Calculated properties

Within MACE-MPA-0 (machine-learned potential), PbGeTi2O6 (I4mm) (remark: doubtful: the cell and its end members may not have kept one structure) is found to have an energy of mixing ΔE_mix (reference states: PbTiO3 and GeTiO3, both in space group P4mm) of -32.05 meV/atom.